Computed values

Crystal, Space group, System, Functional, Remark, Result
monoclinic hafnium(IV) oxide, -, "technetium at the hafnium position, lowest formation energy configuration for each q", DFT-r2SCAN, not checked against measurements, (1+/0) CTL above the VBM 1.43 eV; pressure coefficient of ε(+1/0) − E_V 32 meV/GPa; ∂(E_CBM − ε(+1/0))/∂P -27 meV/GPa
free-standing (100) film of 8 cation layers cut from body-centred tetragonal (P42/mnm) GaN, -, "clean slab, indexed to a 5.5 × 5.5 × 3.2 Å bulk cell", r²SCAN+rVV10, not checked against measurements, mean effective coordination number CN_eff for cation plane 1 from the top surface and its counterpart from the bottom surface 3.4; mean effective coordination number CN_eff for cation plane 2 from the top surface and its counterpart from the bottom surface 3.9; mean effective coordination number CN_eff for cation plane 3 from the top surface and its counterpart from the bottom surface 4.0; mean effective coordination number CN_eff for cation plane 4 from the top surface and its counterpart from the bottom surface 4.0
electron-attachment-induced fragmentation of vapor-phase CH₂FBr into CH₂F⁻ and neutral Br, -, -, PBE0-D3(BJ)//ωB97X-D3(BJ), not checked against measurements, thermodynamic threshold energy at 0 K 2.89 eV
Ta₅Ni₄P₄, I4/m, at the r2SCAN equilibrium geometry, PBEsol + Boltzmann transport with a constant mean free path, not checked against measurements, "relative resistivity change in a transverse magnetic field (orbital effect, averaged over three axes, B times mean free path of 100 T nm) 2.2 %; relative resistivity change in a transverse magnetic field (orbital effect, averaged over three axes, B times mean free path of 1000 T nm) 57 %; orbital Δρ/ρ (B ∥ I, three-axis average, Bℓ = 100 T nm) 1.0 %; orbital Δρ/ρ (B ∥ I, three-axis average, Bℓ = 1000 T nm) 19 %"
amorphous Al₂O₃ surface bearing 7.2 OH groups per nm², -, "Mo(CO)6 adsorbed on a full inhibitor layer of butanoic acid (bound by nPrCOOH + OH* → C4H7O2* + H2O; 4.5 per nm²), less one molecule per cell,, 1.11 nm² slab cell, gas phase at 10 Pa", transition-state theory on ωB97M-V//r²SCAN+rVV10, not checked against measurements; one patch of a glass that a learned potential made; the reference layer relaxed to a lower form; the slab has a lower form; with estimated vibrations, "log10(θ) at adsorption-desorption equilibrium for the intact molecule, 250 °C, reactions ignored -4.0"
SiHCl₃* dissociation into SiHCl₂* and Cl* on the Si-terminated C49-TiSi₂(021) surface (a < c < b), -, -, r²SCAN+rVV10//rev-vdW-DF2, "the same calculation in rev-vdW-DF2 missed its lab check; a lower path, on which other bonds change too, may exist; the saddle is mainly another motion than the bond's breaking; further bonds break past the saddle", activation barrier relative to the adsorbed reactant 0.49 eV; transition-state energy referenced to the vapor-phase reactant 0.15 eV
Ni(CO)4 adsorbed on Ni/Si-terminated NiSi(111), -, -, r²SCAN+rVV10//rev-vdW-DF2, "the same calculation in rev-vdW-DF2 missed its lab check; some starts fell apart, so it may be short-lived", "adsorption energy (negative values indicate binding) -1.47 eV; ΔE_form (ref. Ni(s), CH₄(g), H₂O(g), H₂(g)) 7.85 eV"
gas-phase dissociative ionization e⁻ + ZrCl3(dmp) → ZrCl3 + dmp⁺ (rearranged) + 2 e⁻, -, dmp: 3-dimethylaminopropyl, ωB97M-V//ωB97X-D3(BJ), not checked against measurements, thermodynamic threshold energy at 0 K 8.71 eV
CNH* dissociation to CN* and H* on the Mo/N termination of β-Mo₂N(001), -, -, harmonic transition-state theory on RPBE//rev-vdW-DF2, the program warned about an electronic state, base-10 logarithm of the forward reaction rate constant in s⁻¹ at 200 °C 5.5; base-10 logarithm of the forward reaction rate constant in s⁻¹ at 300 °C 6.9; base-10 logarithm of the forward reaction rate constant in s⁻¹ at 400 °C 7.9
"Pbcn TiO₂ (100) slab model (α-PbO₂ prototype, 8 cation layers, no substrate)", -, "clean slab, indexed to a 4.5 × 5.5 × 4.9 Å bulk cell", one-shot HSE06 on r²SCAN+rVV10 orbitals and geometries, not checked against measurements; one-shot gaps come out too wide in this compound; the k-mesh can miss a band edge, E_vac − E_CBM averaged over both faces 4.22 eV; calculated band-gap energy (counting any surface states) 4.6 eV
Al(CH₃)₂Cl adsorbed on IrAl(110) exposing both Al and Ir atoms, -, -, rev-vdW-DF2, this method missed its lab check, "adsorption energy (negative values indicate binding) -1.93 eV; ΔE_form (ref. Al(s), CH₄(g), HCl(g), H₂(g)) -1.78 eV"
isolated neutral V–In atom pair, -, "energies in the center-of-mass system, collision at zero impact parameter, lowest state found", scalar-relativistic MP2, not checked against measurements, r_min at 1 eV 2.089 Å; r_min at 3 eV 1.914 Å; r_min at 30 eV 1.393 Å; r_min at 100 eV 1.098 Å; r_min at 300 eV 0.836 Å; r_min at 1000 eV 0.606 Å
clean cubic TaN(100) in a distorted geometry, -, "C atom (bonded to 3 H and C; one of 2 alike) of intact adsorbed iPrOH, surface concentration Γ = 0.65 nm⁻²", r²SCAN ΔSCF on r²SCAN+rVV10 geometries, "its lab check passed, but had no case like this; the thin slab distorts; the surface is metastable, as it has a lower form; the slab is probably too thin, so it may be 0.4 eV off; the hole is probably overscreened in this small cell", C 1s core-electron binding energy (CEBE) from E_F on a scale anchored to one measured line 286.35 eV
Y₂Ru₃Ge₅, Ibam, "r²SCAN meta-GGA geometry, axes labelled b, a, c from longest to shortest", r²SCAN+SOC, -, ballistic conductance per unit area across the (001) plane 0.111 ×10¹⁵ S/m²; ballistic conductance per unit area across the (100) plane 0.0751 ×10¹⁵ S/m²; ballistic conductance per unit area across the (010) plane 0.0457 ×10¹⁵ S/m²; ballistic conductance per unit area across the (110) plane 0.0677 ×10¹⁵ S/m²; ballistic conductance per unit area across the (101) plane 0.107 ×10¹⁵ S/m²; ballistic conductance per unit area across the (011) plane 0.103 ×10¹⁵ S/m²
Si₀.₅Ge₀.₅(100)(2×1) with one Cl per dimer atom, -, "etch step (*Si)2GeCl2 → the surface without it + GeCl2(g) (GeCl2 leaving; once the site has reacted with 1 Cl2), reactant-state bonds at one Ge centre: r(Ge–Cl) = 2.14/2.24 Å, r(Ge–Si) = 2.37/2.46 Å, cell area = 1.22 nm²", RPBE//r²SCAN+rVV10, r2SCAN+rVV10 missed its lab check on desorption; includes the strain of a crowded layer; one random arrangement of the alloy, E_rxn to the isolated products -0.92 eV; energy to desorb the gaseous product -0.31 eV
nickel monoaluminide (NiAl), Pm3̄m, "V_Al–O complex, 4 Al and 1 Ni around O, with one Ni hop giving V_Ni + Ni_Al", PBEsol on rescaled r²SCAN geometries, "not checked against measurements; the lone vacancy reconstructs, with one Ni atom moved from its own site to a site of Al", "binding energy E_b between the vacancy and the O interstitial (zero-point vibrations omitted, positive if binding is favourable) 1.49 eV; vacancy trap binding energy for the oxygen interstitial (attraction positive, r2SCAN ZPVE included) 1.52 eV"